Simulation summary

## hydroxylated monoclinic HfO2(-111), with 2.3 terminal OH and 2.3 bridging OH per nm², surface Hf atom (bonded to 6 O, and to N of the adsorbate; 1.5 Å below the adsorbate-free surface's top heavy atom) beside intact adsorbed NEt3, coverage 0.76 per nm²
PBEsol ΔSCF on r²SCAN+rVV10 geometries results
remark: its lab check passed, but had no case like this; less sure for a transition metal in a compound
core-level Hf 4f7/2 binding-energy shift (relative to the substrate's own line): 0.21 eV

## [AlF5(H2O)]²⁻ anion in water, oct., spin mult. 1
ωB97M-V/SMD//B3LYP-D4 with 12 explicit outer waters results
total intrinsic atomic orbital charge on the outer waters: -0.35 e

## amorphous In-Ga-Zn oxide (In:Ga:Zn = 2:1:2), O atom (bonded to 2 In and 1 Zn; 3.43 Å from the defect) at an O vacancy (charge +2; the missing O was bonded to 3 In; nearest metals In at 2.2 Å, In at 2.9 Å, In at 3.0 Å, Zn at 3.1 Å and Ga at 3.6 Å)
LAK on r²SCAN geometries results
remark: such values missed their lab check; a learned potential made the glass
quadrupole coupling C_Q of ¹⁷O: 4.83 MHz

## gaseous GaMe(hfac), name: (hexafluoroacetylacetonato)(methyl)gallium
r²SCAN-D4//ωB97X-D3(BJ) results
remark: not checked against measurements; a ground state's spin is unsure
adiabatic electron affinity: 1.76 eV
anion vertical detachment energy: 2.45 eV

## alpha-Ti, molybdenum–vacancy pair (VTi–MoTi), most stable configuration on the diffusion path
PBEsol results
remark: a rival form or path lies close; this method missed its lab check
relaxation volume: -9.1 Å³

## Ce-substituted rutile TiO2 (4 Ce_Ti per 8-f.u. cell), one quasi-random cell, stress-free, space group P1, the ideal rutile cell's axes a ≤ b, single domain at 0 K and fixed strain
r²SCAN+rVV10 with PBEsol's Born charges and ε∞ results
remark: this method missed its lab check; the rutile cell is partly reconstructed; the cell is polar, so this may be a frozen ferroelectric's response; undoped rutile TiO2 comes out much too soft
permittivity between fields of ±1 MV/cm (along c): 40.0
polarization induced by 1 MV/cm (along c, in the stiffer sense): 3.42 μC/cm²
energy density stored at 1 MV/cm (along c, in the stiffer sense): 1.70 J/cm³
polarization induced by 1 MV/cm (along c, in the softer sense): 3.48 μC/cm²
energy density stored at 1 MV/cm (along c, in the softer sense): 1.75 J/cm³

## WAl5 [P6322], V_Al-V_W divacancy
r2SCAN results
remark: not checked against measurements; a lower path may exist; uses lower magnetic states in which it wasn't relaxed
migration volume (in the basal plane): 4.3 Å³
Vineyard attempt frequency (in the basal plane): 250 THz
magnitude of the saddle's imaginary frequency (in the basal plane): 2.4 THz

## α-quartz GeO2 [P3121], tungsten substituting for germanium (WGe)
HSE06 results
remark: a further charge may be stable
highest stable charge: 2 e
lowest stable charge: 0.00 e

## clean (100) surface of TiN, reaction [C2H3O2]* + MoCl5 → Cl* + [C2H3O2]MoCl4* at a full inhibitor layer of acetic acid (bound by AcOH → C2H3O2* + ½ H2; 5.6 per nm²), lateral cell area: 1.78 nm²
optB88-vdW//r²SCAN+rVV10 results
remark: not checked against measurements; from a constrained structure, not a true saddle
transition-state energy (relative to the separated reactants): -0.92 eV

## two-dimensional SnSe monolayer with the SnS-type lattice, biaxially strained by +1%, initialized in a polar state and then relaxed
LDA results
remark: not checked against measurements
valence band maximum relative to the vacuum above: -4.425 eV
conduction band minimum relative to the vacuum above: -3.741 eV

## pseudomorphic V on Au(100)
r²SCAN+rVV10 results
biaxial misfit strain (positive if stretched) (against its own bcc (100)): -2.5 %

## gas-phase reaction PtCl2(CO)2 → PtCl2(CO) + CO
optB88-vdW//PBE0-D3(BJ) results
remark: not checked against measurements
reaction enthalpy at 298 K: 171.6 kJ/mol

## bare Mo(110) surface, surface Mo atom (bonded to H and 10 Mo, and to Si of the adsorbate; 0.1 Å above the adsorbate-free surface's top heavy atom; one of 6 alike) beside intact adsorbed trisilylamine, adsorbed at an areal density of 0.89/nm²
PBEsol ΔSCF on r²SCAN+rVV10 geometries results
remark: its lab check passed, but had no case like this; partly dissociated, with a bond stretched by over 18%; at best metastable, as a reacted form is lower
core-level Mo 3d5/2 binding energy (from the Fermi level, calibrated to one measured line): 227.67 eV
core-level Mo 3d5/2 binding-energy shift (relative to the substrate's own line): -0.22 eV

## Ga-doped polar orthorhombic Hf0.5Zr0.5O2 (Pca2₁) with Ga on 6.25% of cation sites and charge-compensating vacancies on 1.56% of O sites, film constrained in plane to the (111) net of the polar phase, biaxially strained by +1%, own lowest-energy orientation, alloy modeled by one Hf15Zr15Ga2O63 SQS
LDA results
remark: not checked against measurements
shortest edge of the pseudocubic cell: 4.999 Å
middle edge of the pseudocubic cell: 5.021 Å
longest edge of the pseudocubic cell: 5.211 Å

## bare Ru(0001), reaction HfCpCl3 → Hf(C5H5)Cl2* + Cl* (HfCpCl3 = trichloro(cyclopentadienyl)hafnium) at a full inhibitor layer of aniline (bound by aniline → C6H6N* + ½ H2; 1.9 per nm²), 1.57 nm² cell, gas at 10 Pa
transition-state theory on r²SCAN+rVV10 results
remark: not checked against measurements; an unconfirmed saddle; the inhibitors move aside, over an unknown barrier; the product can fall back, so it assumes a further step that takes 1 s; with estimated vibrations
log10 of the net rate per site in s⁻¹, ignoring competing reactions (150 °C): -16.0
log10 of the net rate per site in s⁻¹, ignoring competing reactions (250 °C): -12.8
log10 of the net rate per site in s⁻¹, ignoring competing reactions (350 °C): -10.6

## Al(CH3)3(ads) on RhAl(110) with Al/Rh termination
detailed balance with unit sticking on optB88-vdW//rev-vdW-DF2 results
remark: the same calculation in rev-vdW-DF2 missed its lab check on binding energies
log10 of the desorption rate constant in s⁻¹ (200 °C): 3.3
log10 of the desorption rate constant in s⁻¹ (300 °C): 5.8
log10 of the desorption rate constant in s⁻¹ (400 °C): 7.5

## OsLaSi3 [I4mm], cell and coordinates from the r²SCAN meta-GGA
r²SCAN + SOC + Boltzmann transport with a constant mean free path results
remark: the same calculation in r2SCAN missed its lab check
ordinary weak-field Hall coefficient at 295 K (negative if electron-like) (field along a): 1.51 ×10⁻¹⁰ m³/C
ordinary weak-field Hall coefficient at 295 K (negative if electron-like) (field along c): 1.46 ×10⁻¹⁰ m³/C
ordinary weak-field Hall coefficient at 295 K (negative if electron-like) (averaged over directions): 1.49 ×10⁻¹⁰ m³/C

## amorphous In-Ga-Zn oxide (In:Ga:Zn = 3:1:1), O atom (bonded to 4 In; 2.76 Å from the defect) at interstitial H (charge -1; as H on metal; nearest metals In at 1.9 Å, In at 2.1 Å, In at 2.9 Å, In at 3.2 Å and In at 3.7 Å)
r2SCAN results
remark: such values missed their lab check; a learned potential made the glass; usually not the lowest form at this charge; includes a lasting rearrangement of the glass
quadrupole coupling C_Q of ¹⁷O: -2.03 MHz
field-gradient asymmetry η: 0.69

## amorphous mixed oxide of indium, gallium and zinc in the atomic proportions 1:3:2, Ga atom (neighbours O at 1.88, 1.88, 1.95 and 2.02 Å; H at 1.71 Å; nearest metal In at 3.01 Å; 1.71 Å from the defect) at an O vacancy holding one H (charge +1; as H on metal; the missing O was bonded to 1 In and 2 Ga; nearest metals Ga at 1.8 Å, In at 2.1 Å, Ga at 2.8 Å, Ga at 3.2 Å and Ga at 3.2 Å)
r2SCAN results
remark: not checked against measurements; a learned potential made the glass; without the cell's charged background, about 0.2 eV higher per unit of positive charge; with the core hole its sign may differ
initial-state Ga 1s binding-energy shift (relative to its element's mean in the defect-free film): 0.22 eV
initial-state Ga 1s binding-energy shift (relative to the same atom without the defect): 0.20 eV

## interstitially incorporated Ag in amorphous Ta2N, initially placed in the largest voids and relaxed, averaged over sites
RPBE on r²SCAN geometries results
remark: not checked against measurements; a learned potential made the glass
solution energy (against bulk Ag): 1.18 eV

## amorphous In-Ga-Zn oxide (In:Ga:Zn = 3:2:1), In atom (bonded to 6 O; 3.88 Å from the defect) at an O vacancy (charge 0; the missing O was bonded to 2 In and 2 Ga; nearest metals In at 1.9 Å, Ga at 2.2 Å, In at 2.3 Å, Ga at 2.4 Å and In at 2.9 Å)
HSE06 on r²SCAN geometries results
remark: such values missed their lab check, which had only other elements; a learned potential made the glass; the sign means little, as η is near 1
quadrupole coupling C_Q of ¹¹⁵In: 323 MHz

## amorphous Si2N2O, reaction Si-N + NH3 → Si-NH2 + H-N of one molecule with one Si-N bond, mean over 3 typical bonds
PBE0-D3(BJ) on r²SCAN+rVV10 geometries results
remark: barely checked against measurements; a learned potential made the glass; probably about 0.2 eV too low, to judge by coupled cluster on molecules; at some sites the attacked bond doesn't fully break; at some sites a higher saddle may lie on the way; at some sites it includes the molecule's move from another atom, where it may react more easily
activation barrier (from the molecule's lowest state beside the bond): 2.02 eV

## Ir(OH) + O⁻ channel of DEA to gaseous IrO(OH)
B2GP-PLYP-D3(BJ)//ωB97X-D3(BJ) results
remark: not checked against measurements; includes a large, rough spin-orbit shift
thermochemical threshold energy at 0 K: 4.78 eV

## bare Rh(111) surface, surface Rh atom (bonded to 9 Rh, and to C of the adsorbate; 0.1 Å above the adsorbate-free surface's top heavy atom; one of 2 alike) beside intact adsorbed CH2, adsorbed at an areal density of 1.01/nm²
r²SCAN ΔSCF on r²SCAN+rVV10 geometries results
remark: at best metastable, as a reacted form is lower
core-level Rh 3d5/2 binding energy (from the Fermi level, calibrated to one measured line): 307.08 eV
core-level Rh 3d5/2 binding-energy shift (relative to the substrate's own line): -0.13 eV
initial-state part of the Rh 3d5/2 shift (relative to the substrate's own line): -0.29 eV
final-state (screening) part of the Rh 3d5/2 shift (relative to the substrate's own line): 0.16 eV